First-principles data

1. aqueous [WOF(OH)2(H2O)2], distorted octahedral, doublet: B3LYP-D4/C-PCM with no outer waters bond distance between W and F 1.982 Å, W–O(oxo) bond distance 1.723 Å, minimum W–OH bond distance 1.947 Å, longest W–O(hydroxo) distance 1.967 Å, shortest W–O$_{w}$ bond distance 2.192 Å, longest W–O(H2O) bond 2.369 Å